Relaxed structures from a DFT study of an Al vacancy near the interface of pseudomorphic Al0.5Ga0.5N on GaN(0001)

They can include metastable forms and reference structures, such as a clean host or a free molecule. Learned potentials proposed many of the starting structures, and made any amorphous part.

A periodic cell (Al39Ga120N160, charge +1, net moment 4 μB), relaxed in r2SCAN:
319
Lattice="12.7344 0 0 0 11.0283 0 0 0 25.6158" pbc="T T T"
N 0.002 1.839 0.731
N 3.182 1.837 0.686
N 6.369 1.84 0.731
N 9.549 1.838 0.685
N 1.59 4.594 0.686
N 4.778 4.596 0.731
N 7.957 4.594 0.685
N 11.144 4.596 0.731
N 3.186 7.353 0.731
N 6.366 7.351 0.685
N 9.552 7.353 0.731
N 12.733 7.351 0.685
N 1.594 10.111 0.731
N 4.774 10.109 0.686
N 7.961 10.111 0.731
N 11.141 10.109 0.685
Ga 4.771 0.916 1.34
Ga 11.138 0.916 1.34
Ga 3.179 3.673 1.34
Ga 9.546 3.673 1.34
Ga 1.587 6.43 1.339
Ga 7.954 6.43 1.34
Ga 6.362 9.187 1.34
Ga 12.73 9.188 1.339
Ga 1.598 0.922 1.352
Ga 7.965 0.923 1.352
Ga 0.006 3.679 1.352
Ga 6.373 3.68 1.352
Ga 4.781 6.436 1.352
Ga 11.148 6.436 1.352
Ga 3.189 9.194 1.352
Ga 9.557 9.193 1.351
N 1.594 0.92 3.305
N 4.774 0.919 3.299
N 7.961 0.921 3.306
N 11.141 0.919 3.298
N 0.002 3.678 3.306
N 3.182 3.676 3.299
N 6.369 3.678 3.307
N 9.549 3.676 3.299
N 1.59 6.433 3.298
N 4.777 6.435 3.306
N 7.957 6.432 3.299
N 11.144 6.435 3.306
N 3.185 9.192 3.306
N 6.365 9.189 3.298
N 9.553 9.192 3.306
N 12.733 9.19 3.298
Ga -0.001 1.838 3.931
Ga 3.184 1.839 3.935
Ga 6.366 1.838 3.932
Ga 9.552 1.839 3.936
Ga 1.592 4.597 3.935
Ga 4.774 4.595 3.932
Ga 7.96 4.596 3.936
Ga 11.141 4.595 3.932
Ga 0.001 7.354 3.935
Ga 3.182 7.353 3.931
Ga 6.368 7.353 3.936
Ga 9.549 7.352 3.932
Ga 1.591 10.11 3.933
Ga 4.775 10.11 3.935
Ga 7.958 10.109 3.93
Ga 11.143 10.11 3.935
N 0.001 1.838 5.889
N 3.184 1.839 5.892
N 6.367 1.839 5.891
N 9.552 1.839 5.893
N 1.593 4.597 5.891
N 4.776 4.595 5.891
N 7.96 4.596 5.894
N 11.143 4.595 5.891
N 0.002 7.354 5.89
N 3.183 7.353 5.889
N 6.368 7.353 5.893
N 9.551 7.353 5.891
N 1.592 10.11 5.89
N 4.776 10.11 5.892
N 7.959 10.109 5.888
N 11.144 10.11 5.891
Ga 1.592 0.919 6.523
Ga 4.775 0.919 6.521
Ga 7.959 0.918 6.519
Ga 11.146 0.919 6.521
Ga 0.002 3.675 6.52
Ga 3.184 3.676 6.521
Ga 6.367 3.676 6.522
Ga 9.552 3.677 6.522
Ga 1.593 6.434 6.522
Ga 4.774 6.435 6.519
Ga 7.96 6.434 6.522
Ga 11.145 6.435 6.518
Ga 0.002 9.191 6.523
Ga 3.183 9.191 6.523
Ga 6.368 9.193 6.521
Ga 9.552 9.192 6.52
N 1.592 0.92 8.483
N 4.774 0.919 8.479
N 7.959 0.916 8.478
N 11.146 0.919 8.477
N 0.003 3.675 8.479
N 3.183 3.676 8.478
N 6.368 3.677 8.487
N 9.552 3.676 8.484
N 1.593 6.434 8.479
N 4.772 6.435 8.477
N 7.96 6.434 8.484
N 11.146 6.435 8.476
N 0.002 9.191 8.479
N 3.183 9.191 8.482
N 6.367 9.194 8.478
N 9.551 9.193 8.479
Ga 0 1.838 9.113
Ga 3.184 1.84 9.111
Ga 6.366 1.831 9.104
Ga 9.553 1.832 9.101
Ga 1.594 4.597 9.109
Ga 4.769 4.598 9.104
Ga 7.961 4.597 9.101
Ga 11.149 4.598 9.102
Ga 0.004 7.355 9.11
Ga 3.181 7.354 9.113
Ga 6.363 7.357 9.101
Ga 9.556 7.356 9.102
Ga 1.591 10.11 9.114
Ga 4.774 10.111 9.109
Ga 7.958 10.107 9.113
Ga 11.146 10.11 9.109
N 3.187 1.842 11.071
N 6.368 1.829 11.064
N 9.552 1.83 11.057
N 12.732 1.838 11.075
N 1.595 4.599 11.067
N 4.769 4.6 11.064
N 7.964 4.598 11.088
N 11.148 4.6 11.06
N 0.005 7.355 11.068
N 3.181 7.353 11.075
N 6.362 7.356 11.057
N 9.558 7.354 11.061
N 1.59 10.111 11.075
N 4.775 10.111 11.067
N 7.957 10.105 11.076
N 11.147 10.11 11.066
Ga 1.594 0.921 11.701
Ga 4.772 0.918 11.707
Ga 7.962 0.917 11.696
Ga 11.143 0.915 11.706
Ga 0.005 3.678 11.695
Ga 3.181 3.678 11.707
Ga 6.367 3.676 11.661
Ga 9.558 3.672 11.672
Ga 1.59 6.433 11.709
Ga 4.775 6.437 11.696
Ga 7.959 6.441 11.673
Ga 11.148 6.436 11.692
Ga 0.001 9.19 11.709
Ga 3.183 9.193 11.699
Ga 6.361 9.191 11.706
Ga 9.556 9.192 11.695
N 9.785 3.506 13.59
N 6.15 3.551 13.576
N 7.929 6.722 13.591
N 1.624 0.938 13.657
N 4.73 0.891 13.678
N 7.991 0.927 13.658
N 11.13 0.882 13.677
N 0.049 3.692 13.652
N 3.137 3.66 13.678
N 1.56 6.415 13.68
N 4.796 6.458 13.658
N 11.184 6.457 13.654
N 3.208 9.208 13.656
N 6.32 9.194 13.679
N 9.593 9.226 13.654
N 12.71 9.169 13.679
Ga 0.007 1.839 14.275
Al 3.179 1.841 14.264
Ga 6.369 1.78 14.3
Al 9.561 1.765 14.286
Al 1.592 4.602 14.267
Ga 4.729 4.628 14.301
Ga 11.191 4.624 14.294
Al 0.011 7.357 14.265
Ga 3.169 7.36 14.279
Al 6.307 7.393 14.287
Ga 9.601 7.379 14.294
Ga 1.592 10.114 14.276
Al 4.756 10.111 14.267
Ga 7.958 10.097 14.277
Al 11.161 10.102 14.267
N 3.148 1.82 16.16
N 6.391 1.841 16.243
N 9.517 1.806 16.167
N 0.029 1.856 16.234
N 1.556 4.578 16.161
N 4.791 4.615 16.243
N 11.18 4.616 16.239
N 6.322 7.338 16.168
N 12.7 7.332 16.16
N 3.21 7.369 16.237
N 9.588 7.375 16.239
N 1.62 10.126 16.235
N 4.736 10.088 16.161
N 7.987 10.124 16.236
N 11.113 10.088 16.161
N 7.923 4.574 16.416
Al 1.594 0.92 16.804
Ga 4.752 0.905 16.816
Al 7.961 0.915 16.817
Ga 11.145 0.907 16.816
Al 6.319 3.648 16.818
Ga 9.58 3.649 16.809
Al 0.011 3.676 16.809
Ga 3.16 3.667 16.816
Ga 1.581 6.429 16.814
Al 4.771 6.437 16.819
Al 11.151 6.438 16.816
Ga 7.95 6.472 16.809
Al 3.182 9.191 16.808
Ga 6.353 9.196 16.817
Al 9.559 9.201 16.81
Ga 12.729 9.184 16.813
N 1.625 0.939 18.696
N 7.992 0.937 18.703
N 0.035 3.696 18.698
N 6.389 3.689 18.707
N 4.807 6.454 18.704
N 11.177 6.453 18.702
N 3.216 9.21 18.698
N 9.585 9.212 18.699
N 4.739 0.898 18.769
N 11.111 0.898 18.768
N 3.147 3.657 18.769
N 9.525 3.652 18.772
N 1.558 6.414 18.769
N 7.925 6.424 18.772
N 6.332 9.173 18.77
N 12.702 9.17 18.768
Ga 0.008 1.842 19.344
Al 3.175 1.834 19.343
Al 9.547 1.828 19.345
Al 1.584 4.593 19.344
Al 7.953 4.591 19.33
Ga 11.155 4.601 19.347
Ga 3.186 7.358 19.346
Al 6.356 7.353 19.346
Ga 9.562 7.36 19.347
Al 12.73 7.35 19.344
Ga 1.598 10.114 19.343
Al 4.766 10.105 19.344
Ga 7.966 10.11 19.347
Al 11.139 10.105 19.343
Ga 6.371 1.832 19.35
Ga 4.772 4.603 19.35
N 3.147 1.817 21.231
N 9.514 1.816 21.232
N 1.555 4.574 21.232
N 7.922 4.574 21.222
N 6.33 7.332 21.232
N 12.698 7.332 21.232
N 4.738 10.088 21.232
N 11.106 10.088 21.231
N 0.03 1.856 21.301
N 6.397 1.854 21.303
N 4.804 4.613 21.303
N 11.173 4.613 21.302
N 3.213 7.37 21.302
N 9.581 7.37 21.302
N 1.622 10.127 21.3
N 7.989 10.126 21.302
Al 1.595 0.921 21.874
Ga 4.763 0.913 21.875
Al 7.963 0.92 21.875
Ga 11.134 0.913 21.873
Al 0.004 3.678 21.875
Ga 3.172 3.67 21.875
Al 6.372 3.679 21.871
Ga 9.539 3.671 21.871
Ga 1.581 6.428 21.874
Al 4.778 6.437 21.875
Ga 7.949 6.426 21.871
Al 11.147 6.436 21.874
Al 3.186 9.193 21.874
Ga 6.357 9.185 21.875
Al 9.555 9.193 21.875
Ga 12.725 9.185 21.873
N 1.627 0.94 23.766
N 4.74 0.899 23.829
N 7.994 0.94 23.766
N 11.108 0.899 23.829
N 0.035 3.697 23.766
N 3.149 3.656 23.829
N 6.403 3.697 23.764
N 9.515 3.656 23.827
N 1.557 6.413 23.829
N 7.924 6.413 23.827
N 4.811 6.454 23.766
N 11.178 6.454 23.766
N 3.219 9.211 23.766
N 6.332 9.17 23.829
N 9.586 9.211 23.767
N 12.7 9.171 23.829
Ga 0.005 1.841 24.396
Al 3.18 1.836 24.404
Ga 6.372 1.841 24.396
Al 9.548 1.837 24.404
Al 1.588 4.594 24.404
Ga 4.78 4.598 24.396
Al 7.956 4.593 24.404
Ga 11.147 4.598 24.396
Ga 3.188 7.355 24.396
Al 6.364 7.35 24.404
Ga 9.555 7.355 24.396
Al 12.731 7.351 24.404
Ga 1.596 10.112 24.396
Al 4.772 10.108 24.404
Ga 7.964 10.112 24.397
Al 11.139 10.108 24.404

A periodic cell (Al39Ga120N160, charge +3), relaxed in r2SCAN:
319
Lattice="12.7344 0 0 0 11.0283 0 0 0 25.6158" pbc="T T T"
N 0.003 1.846 0.735
N 3.185 1.845 0.691
N 6.37 1.848 0.738
N 9.549 1.845 0.69
N 1.593 4.601 0.691
N 4.78 4.603 0.737
N 7.958 4.601 0.692
N 11.144 4.603 0.735
N -0.001 7.358 0.69
N 3.188 7.36 0.736
N 6.367 7.358 0.69
N 9.552 7.36 0.735
N 1.595 10.117 0.737
N 4.776 10.117 0.691
N 7.961 10.119 0.735
N 11.141 10.115 0.689
Ga 4.772 0.923 1.347
Ga 11.138 0.922 1.344
Ga 3.18 3.68 1.347
Ga 9.546 3.68 1.347
Ga 1.587 6.437 1.345
Ga 7.954 6.437 1.348
Ga 6.363 9.194 1.345
Ga 12.729 9.194 1.345
Ga 1.599 0.929 1.356
Ga 7.965 0.929 1.36
Ga 0.007 3.686 1.356
Ga 6.374 3.687 1.362
Ga 4.782 6.443 1.36
Ga 11.149 6.443 1.356
Ga 3.19 9.2 1.357
Ga 9.557 9.2 1.357
N 1.593 0.921 3.311
N 4.775 0.919 3.309
N 7.959 0.92 3.317
N 11.14 0.917 3.303
N 0.001 3.678 3.31
N 3.183 3.677 3.309
N 6.369 3.678 3.32
N 9.548 3.677 3.308
N 1.589 6.434 3.304
N 4.777 6.434 3.317
N 7.957 6.432 3.309
N 11.143 6.436 3.31
N 3.185 9.192 3.313
N 6.365 9.189 3.305
N 9.552 9.191 3.311
N 12.731 9.19 3.304
Ga 3.182 1.838 3.933
Ga 6.366 1.838 3.936
Ga 9.553 1.837 3.932
Ga 12.733 1.838 3.928
Ga 1.591 4.597 3.933
Ga 4.775 4.596 3.937
Ga 7.96 4.596 3.939
Ga 11.143 4.597 3.93
Ga -0.001 7.354 3.935
Ga 3.18 7.353 3.931
Ga 6.368 7.354 3.935
Ga 9.551 7.352 3.931
Ga 1.589 10.109 3.93
Ga 4.776 10.108 3.935
Ga 7.959 10.106 3.932
Ga 11.142 10.109 3.935
N 3.18 1.832 5.898
N 6.366 1.833 5.911
N 9.552 1.83 5.895
N 12.731 1.832 5.891
N 1.589 4.591 5.896
N 4.776 4.591 5.913
N 7.957 4.59 5.912
N 11.143 4.593 5.893
N 3.18 7.347 5.898
N 6.366 7.348 5.902
N 9.549 7.346 5.896
N 12.73 7.347 5.898
N 1.587 10.104 5.894
N 4.775 10.101 5.9
N 7.958 10.098 5.9
N 11.139 10.101 5.898
Ga 1.584 0.912 6.513
Ga 4.767 0.908 6.507
Ga 7.966 0.906 6.506
Ga 11.145 0.909 6.514
Ga 3.174 3.669 6.507
Ga 6.367 3.671 6.519
Ga 9.559 3.666 6.507
Ga 12.731 3.668 6.513
Ga 1.585 6.428 6.515
Ga 4.772 6.437 6.512
Ga 7.96 6.434 6.513
Ga 11.139 6.428 6.521
Ga 3.176 9.186 6.514
Ga 6.366 9.183 6.52
Ga 9.552 9.179 6.522
Ga 12.731 9.184 6.517
N 1.585 0.91 8.483
N 4.763 0.9 8.483
N 7.965 0.895 8.48
N 11.143 0.901 8.478
N 3.171 3.664 8.483
N 6.367 3.665 8.538
N 9.562 3.658 8.473
N 12.731 3.662 8.479
N 1.583 6.424 8.482
N 4.771 6.437 8.495
N 7.956 6.428 8.489
N 11.131 6.424 8.493
N 3.174 9.182 8.485
N 6.364 9.173 8.496
N 9.549 9.167 8.498
N 12.729 9.179 8.483
Ga 6.367 1.783 9.046
Ga 3.171 1.824 9.092
Ga 9.561 1.822 9.097
Ga 12.726 1.826 9.103
Ga 1.575 4.589 9.096
Ga 4.739 4.604 9.052
Ga 8.005 4.597 9.06
Ga 11.148 4.584 9.107
Ga 3.163 7.349 9.098
Ga 6.372 7.34 9.114
Ga 9.546 7.335 9.126
Ga 12.725 7.344 9.103
Ga 1.579 10.101 9.101
Ga 4.767 10.087 9.095
Ga 7.962 10.085 9.103
Ga 11.142 10.096 9.105
N 9.553 1.813 11.049
N 3.181 1.829 11.068
N 6.364 1.797 11.083
N 12.724 1.823 11.072
N 1.59 4.587 11.064
N 4.76 4.593 11.092
N 7.987 4.567 11.076
N 11.141 4.584 11.06
N 3.169 7.343 11.072
N 6.378 7.324 11.11
N 9.511 7.305 11.127
N 12.722 7.341 11.071
N 1.578 10.1 11.071
N 4.774 10.092 11.07
N 7.954 10.084 11.079
N 11.132 10.083 11.073
Ga 6.377 3.658 11.272
Ga 1.576 0.908 11.688
Ga 4.751 0.896 11.67
Ga 7.991 0.894 11.663
Ga 11.137 0.895 11.703
Ga 3.157 3.658 11.674
Ga 12.724 3.662 11.688
Ga 1.572 6.423 11.691
Ga 4.758 6.448 11.674
Ga 7.937 6.36 11.735
Ga 11.14 6.407 11.697
Ga 3.165 9.187 11.676
Ga 6.365 9.181 11.692
Ga 9.549 9.16 11.693
Ga 12.725 9.174 11.702
Ga 9.583 3.634 11.761
N 1.629 0.942 13.649
N 8.018 0.908 13.634
N 9.666 3.557 13.633
N 0.056 3.681 13.644
N 4.776 6.494 13.646
N 3.195 9.224 13.641
N 11.123 0.846 13.676
N 4.737 0.903 13.659
N 3.154 3.66 13.66
N 1.552 6.411 13.672
N 11.169 6.432 13.664
N 6.33 9.182 13.677
N 9.573 9.153 13.662
N 12.705 9.154 13.677
N 7.856 6.308 13.86
Al 9.592 1.85 14.229
Ga 11.122 4.556 14.232
Ga 6.393 1.49 14.339
Al 3.166 1.84 14.263
Ga 12.723 1.833 14.252
Al 1.546 4.603 14.252
Ga 9.607 7.326 14.329
Al 12.726 7.346 14.26
Ga 3.11 7.408 14.276
Al 6.274 7.422 14.309
Ga 1.567 10.123 14.269
Al 4.74 10.088 14.254
Ga 7.991 10.058 14.28
Al 11.151 10.082 14.254
Ga 4.479 4.791 14.357
N 7.484 5.08 14.472
N 7.609 4.942 15.734
N 3.146 1.845 16.149
N 9.527 1.821 16.144
N 1.57 4.601 16.145
N 4.731 10.136 16.143
N 0.031 1.874 16.221
N 6.408 1.897 16.179
N 11.2 4.639 16.219
N 4.76 4.655 16.214
N 12.703 7.343 16.156
N 3.2 7.401 16.226
N 6.289 7.419 16.176
N 1.615 10.145 16.225
N 11.117 10.095 16.152
N 7.989 10.159 16.23
N 9.608 7.414 16.258
Al 6.301 3.704 16.719
Al 1.588 0.932 16.803
Ga 4.725 0.937 16.827
Al 7.991 0.943 16.82
Ga 11.18 0.889 16.81
Al 0.046 3.691 16.8
Ga 3.134 3.673 16.837
Ga 1.577 6.452 16.821
Al 4.756 6.505 16.838
Al 11.165 6.458 16.826
Ga 7.949 6.619 16.817
Ga 0 9.191 16.815
Al 3.173 9.225 16.812
Al 9.572 9.239 16.824
Ga 6.34 9.264 16.834
Ga 9.828 3.535 16.868
N 6.429 3.74 18.588
N 1.632 0.962 18.687
N 7.993 0.966 18.686
N 0.043 3.717 18.685
N 9.523 3.68 18.73
N 7.926 6.439 18.727
N 4.808 6.48 18.698
N 11.184 6.475 18.701
N 3.224 9.238 18.692
N 9.585 9.238 18.701
N 4.753 0.935 18.755
N 11.114 0.921 18.756
N 3.161 3.68 18.764
N 1.564 6.436 18.765
N 6.335 9.204 18.768
N 12.706 9.192 18.763
Ga 6.384 1.879 19.333
Ga 4.792 4.628 19.337
Al 7.957 4.623 19.317
Al 6.357 7.38 19.349
Al 9.549 1.836 19.356
Ga 0.016 1.862 19.353
Al 3.177 1.856 19.354
Al 1.592 4.618 19.355
Ga 11.181 4.638 19.365
Al 0.003 7.375 19.355
Ga 3.185 7.387 19.361
Ga 9.572 7.385 19.355
Ga 1.601 10.137 19.353
Al 4.769 10.133 19.357
Ga 7.968 10.136 19.362
Al 11.146 10.125 19.354
N 3.152 1.836 21.228
N 9.518 1.839 21.224
N 1.561 4.592 21.231
N 7.927 4.592 21.194
N 12.702 7.349 21.232
N 6.338 7.351 21.222
N 4.743 10.112 21.231
N 11.11 10.107 21.231
N 0.035 1.874 21.297
N 6.403 1.887 21.276
N 4.819 4.629 21.279
N 11.176 4.629 21.298
N 3.219 7.39 21.301
N 9.582 7.387 21.294
N 1.626 10.146 21.298
N 7.992 10.151 21.3
Al 1.6 0.938 21.884
Ga 4.771 0.937 21.882
Al 7.964 0.944 21.88
Ga 11.139 0.93 21.886
Al 0.011 3.693 21.886
Ga 3.181 3.688 21.881
Al 6.379 3.701 21.877
Ga 9.541 3.69 21.881
Ga 1.585 6.446 21.888
Ga 7.952 6.444 21.88
Al 4.785 6.454 21.878
Al 11.151 6.456 21.885
Al 3.191 9.213 21.886
Ga 6.359 9.205 21.886
Al 9.558 9.213 21.884
Ga 12.729 9.203 21.886
N 4.747 0.915 23.827
N 11.109 0.913 23.83
N 1.631 0.954 23.768
N 7.995 0.956 23.763
N 0.038 3.71 23.768
N 3.155 3.671 23.826
N 6.408 3.712 23.761
N 9.516 3.671 23.825
N 1.561 6.427 23.832
N 7.926 6.423 23.824
N 4.815 6.465 23.762
N 11.179 6.467 23.767
N 3.223 9.225 23.769
N 6.335 9.183 23.83
N 9.587 9.224 23.767
N 12.702 9.184 23.831
Al 3.184 1.85 24.413
Al 9.548 1.849 24.413
Ga 0.008 1.854 24.407
Ga 6.375 1.857 24.408
Al 1.592 4.606 24.413
Ga 4.785 4.612 24.407
Al 7.958 4.606 24.415
Ga 11.15 4.611 24.406
Al -0.001 7.363 24.414
Ga 3.193 7.368 24.406
Al 6.366 7.361 24.412
Ga 9.557 7.368 24.406
Ga 1.599 10.125 24.407
Al 4.775 10.121 24.413
Ga 7.966 10.126 24.405
Al 11.141 10.119 24.413

A periodic cell (Al39Ga120N160, charge +1, net moment 4 μB), relaxed in r2SCAN:
319
Lattice="12.7344 0 0 0 11.0283 0 0 0 25.6158" pbc="T T T"
N 0.004 1.838 0.732
N 3.185 1.836 0.683
N 6.372 1.839 0.728
N 9.551 1.836 0.684
N 1.593 4.592 0.684
N 4.781 4.595 0.728
N 7.96 4.592 0.685
N 11.146 4.595 0.731
N 0 7.349 0.685
N 6.369 7.349 0.683
N 3.189 7.351 0.727
N 9.554 7.352 0.732
N 1.596 10.109 0.731
N 4.777 10.108 0.681
N 7.963 10.11 0.729
N 11.142 10.107 0.688
Ga 4.773 0.916 1.339
Ga 11.138 0.916 1.343
Ga 3.18 3.672 1.34
Ga 9.547 3.672 1.343
Ga 1.588 6.429 1.339
Ga 7.956 6.429 1.343
Ga 3.192 9.194 1.35
Ga 6.364 9.188 1.339
Ga 12.73 9.186 1.342
Ga 1.599 0.922 1.353
Ga 7.966 0.922 1.354
Ga 0.006 3.679 1.354
Ga 6.375 3.678 1.354
Ga 4.783 6.436 1.352
Ga 11.149 6.435 1.355
Ga 9.557 9.193 1.355
N 1.584 0.93 3.309
N 4.767 0.928 3.299
N 7.953 0.931 3.31
N 11.13 0.928 3.304
N 3.172 3.683 3.301
N 6.362 3.686 3.31
N 9.54 3.683 3.304
N 12.725 3.685 3.309
N 1.58 6.441 3.298
N 4.77 6.443 3.307
N 7.951 6.44 3.302
N 11.135 6.442 3.31
N 3.178 9.202 3.305
N 6.359 9.2 3.3
N 9.544 9.201 3.312
N 12.723 9.198 3.302
Ga 3.176 1.846 3.935
Ga 6.359 1.847 3.937
Ga 9.542 1.849 3.945
Ga 12.723 1.847 3.938
Ga 1.58 4.605 3.935
Ga 4.765 4.604 3.932
Ga 7.952 4.605 3.94
Ga 11.131 4.603 3.938
Ga 3.172 7.363 3.927
Ga 6.362 7.364 3.934
Ga 9.542 7.362 3.938
Ga 12.725 7.362 3.938
Ga 1.581 10.118 3.932
Ga 4.768 10.121 3.936
Ga 7.95 10.122 3.938
Ga 11.134 10.121 3.941
N 3.166 1.851 5.895
N 6.351 1.857 5.901
N 9.53 1.859 5.908
N 12.712 1.857 5.902
N 1.565 4.613 5.894
N 4.755 4.612 5.894
N 7.941 4.614 5.902
N 11.118 4.611 5.9
N 3.16 7.374 5.885
N 6.354 7.375 5.892
N 9.534 7.372 5.9
N 12.713 7.37 5.897
N 1.571 10.127 5.893
N 4.759 10.131 5.895
N 7.943 10.136 5.9
N 11.125 10.133 5.902
Ga 1.569 0.936 6.524
Ga 4.76 0.941 6.529
Ga 7.94 0.944 6.544
Ga 11.119 0.941 6.539
Ga 3.155 3.691 6.511
Ga 6.348 3.696 6.524
Ga 9.529 3.696 6.538
Ga 12.707 3.695 6.532
Ga 11.124 6.448 6.53
Ga 1.571 6.453 6.52
Ga 4.754 6.46 6.505
Ga 7.942 6.454 6.525
Ga 3.164 9.212 6.519
Ga 6.351 9.215 6.521
Ga 9.532 9.213 6.528
Ga 12.715 9.21 6.526
N 1.559 0.944 8.486
N 4.757 0.953 8.495
N 7.93 0.96 8.52
N 11.104 0.953 8.505
N 3.138 3.694 8.467
N 6.334 3.711 8.495
N 9.512 3.705 8.507
N 12.69 3.702 8.5
N 11.117 6.449 8.496
N 1.563 6.458 8.479
N 4.744 6.475 8.46
N 7.934 6.461 8.489
N 3.158 9.223 8.48
N 6.346 9.227 8.478
N 9.524 9.224 8.489
N 12.706 9.216 8.487
Ga 3.154 1.86 9.108
Ga 6.335 1.881 9.142
Ga 12.704 1.862 9.125
Ga 1.554 4.622 9.106
Ga 4.721 4.635 9.059
Ga 7.924 4.63 9.119
Ga 11.099 4.617 9.143
Ga 3.151 7.384 9.101
Ga 6.337 7.389 9.092
Ga 9.53 7.385 9.109
Ga 12.709 7.378 9.113
Ga 1.564 10.134 9.114
Ga 4.752 10.138 9.111
Ga 7.932 10.141 9.126
Ga 11.118 10.14 9.121
Ga 9.521 1.878 9.154
N 4.664 4.664 11.006
N 6.33 7.396 11.042
N 3.153 1.86 11.066
N 6.327 1.919 11.143
N 9.512 1.904 11.143
N 12.699 1.862 11.089
N 1.535 4.621 11.067
N 7.898 4.644 11.116
N 11.068 4.609 11.133
N 3.139 7.391 11.062
N 9.534 7.391 11.063
N 12.706 7.379 11.073
N 1.561 10.136 11.076
N 4.752 10.145 11.067
N 7.929 10.153 11.09
N 11.12 10.152 11.081
Ga 1.563 0.941 11.704
Ga 4.739 0.944 11.725
Ga 7.921 0.958 11.741
Ga 11.11 0.953 11.733
Ga 3.123 3.694 11.678
Ga 12.69 3.697 11.708
Ga 6.249 3.8 11.679
Ga 1.561 6.457 11.702
Ga 4.737 6.488 11.665
Ga 7.926 6.494 11.686
Ga 11.116 6.466 11.704
Ga 3.157 9.223 11.695
Ga 6.336 9.222 11.709
Ga 9.531 9.227 11.704
Ga 12.708 9.217 11.711
Ga 9.453 3.738 11.781
N 4.787 6.483 13.623
N 7.93 6.738 13.582
N 1.606 0.946 13.661
N 4.704 0.868 13.682
N 7.981 0.92 13.691
N 11.09 0.94 13.706
N 3.137 3.649 13.65
N 0.012 3.699 13.667
N 1.549 6.415 13.673
N 11.178 6.46 13.663
N 3.193 9.207 13.652
N 6.309 9.201 13.678
N 9.6 9.245 13.657
N 12.697 9.186 13.682
N 9.412 3.711 13.927
Ga 4.753 4.616 14.161
Al 3.179 1.828 14.26
Ga 6.339 1.773 14.347
Al 9.513 1.784 14.349
Ga 12.731 1.844 14.292
Al 1.588 4.6 14.257
Ga 11.192 4.646 14.33
Al 0.006 7.367 14.263
Ga 3.158 7.361 14.268
Al 6.323 7.39 14.253
Ga 9.589 7.391 14.272
Ga 1.586 10.117 14.277
Al 4.748 10.097 14.267
Ga 7.954 10.084 14.283
Al 11.15 10.129 14.271
N 8.395 4.526 14.534
N 8.128 4.446 15.933
N 1.603 4.554 16.149
N 4.884 4.571 16.125
N 6.361 7.291 16.137
N 9.55 1.745 16.217
N 0.053 1.835 16.247
N 3.174 1.792 16.154
N 3.237 7.337 16.223
N 9.621 7.341 16.223
N 12.728 7.313 16.157
N 4.753 10.047 16.162
N 1.641 10.105 16.236
N 8.011 10.073 16.241
N 11.136 10.061 16.165
N 6.424 1.741 16.307
N 11.235 4.594 16.263
Al 6.411 3.585 16.687
Ga 7.996 6.414 16.732
Al 1.62 0.898 16.807
Ga 4.765 0.858 16.831
Ga 11.183 0.864 16.836
Ga 3.223 3.641 16.776
Ga 9.675 3.577 16.841
Al 0.065 3.652 16.819
Ga 1.609 6.406 16.807
Al 4.811 6.399 16.767
Al 11.186 6.42 16.819
Ga 0.018 9.162 16.813
Al 3.202 9.159 16.804
Ga 6.375 9.154 16.809
Al 9.584 9.163 16.808
Al 7.996 0.846 16.85
N 6.464 3.68 18.596
N 1.655 0.916 18.696
N 8.031 0.895 18.726
N 3.198 3.637 18.734
N 0.075 3.671 18.703
N 4.836 6.416 18.657
N 7.957 6.363 18.694
N 11.209 6.43 18.701
N 3.241 9.181 18.693
N 9.612 9.178 18.697
N 4.763 0.87 18.778
N 11.146 0.87 18.783
N 9.559 3.625 18.764
N 1.586 6.39 18.76
N 6.357 9.136 18.76
N 12.728 9.147 18.768
Al 3.205 1.814 19.337
Ga 6.406 1.821 19.311
Al 1.629 4.571 19.334
Ga 4.833 4.569 19.305
Al 7.988 4.561 19.318
Ga 11.194 4.58 19.349
Al 0.026 7.328 19.344
Ga 3.22 7.326 19.33
Al 6.388 7.309 19.307
Ga 9.582 7.323 19.328
Ga 1.625 10.09 19.343
Al 4.793 10.074 19.343
Al 11.164 10.075 19.35
Ga 0.041 1.817 19.352
Al 9.579 1.796 19.354
Ga 7.99 10.071 19.353
N 3.168 1.803 21.223
N 9.539 1.799 21.235
N 1.585 4.555 21.221
N 7.945 4.552 21.204
N 6.357 7.303 21.2
N 12.721 7.312 21.23
N 4.761 10.066 21.228
N 11.126 10.066 21.235
N 0.053 1.838 21.304
N 6.42 1.845 21.275
N 4.839 4.59 21.267
N 11.197 4.594 21.299
N 3.24 7.348 21.287
N 9.597 7.345 21.285
N 1.644 10.109 21.299
N 8.008 10.102 21.303
Al 1.618 0.904 21.874
Ga 4.788 0.898 21.86
Al 7.98 0.903 21.865
Ga 11.156 0.893 21.878
Al 0.03 3.661 21.873
Ga 3.203 3.654 21.864
Al 6.395 3.66 21.863
Ga 9.562 3.653 21.871
Ga 1.607 6.409 21.869
Al 4.805 6.413 21.857
Ga 7.968 6.404 21.865
Al 11.166 6.419 21.87
Ga 0.012 9.167 21.875
Al 3.208 9.172 21.869
Ga 6.376 9.157 21.866
Al 9.573 9.17 21.874
N 1.642 0.929 23.765
N 4.755 0.889 23.818
N 8.005 0.929 23.758
N 11.12 0.888 23.83
N 3.166 3.648 23.82
N 9.527 3.647 23.824
N 0.05 3.687 23.764
N 6.417 3.687 23.755
N 1.571 6.403 23.824
N 4.826 6.44 23.751
N 7.936 6.401 23.819
N 11.189 6.444 23.761
N 3.232 9.198 23.761
N 6.344 9.155 23.821
N 9.598 9.197 23.764
N 12.712 9.16 23.829
Ga 0.017 1.831 24.398
Al 3.194 1.828 24.401
Ga 6.384 1.831 24.394
Al 9.557 1.827 24.403
Al 1.602 4.584 24.403
Ga 4.795 4.588 24.394
Al 7.967 4.583 24.404
Ga 11.159 4.589 24.396
Al 0.008 7.341 24.404
Ga 3.203 7.344 24.392
Al 6.375 7.338 24.402
Ga 9.566 7.344 24.398
Ga 1.609 10.102 24.397
Al 4.784 10.098 24.398
Ga 7.974 10.101 24.393
Al 11.15 10.097 24.407
